Computed values

With r2SCAN, we obtain for Co1 In1 Nb1 Ni1 (F-43m) a bulk modulus of 171 GPa. Calculations on cubic perovskite caesium cadmium fluoride (Pm-3m) with r2SCAN yield a bulk modulus of 65 GPa. In experiments on CsCdF3 (Pm-3m), the bulk modulus is 63.31 GPa (cubic perovskite, 298 K, adiabatic, from single-crystal elastic constants, ultrasonic pulse). Calculations on FePd2Cu (I4/mmm) with r2SCAN yield a bulk modulus of 181 GPa. With r2SCAN, we obtain for ScW3B4 (Pmm2) a bulk modulus of 276 GPa.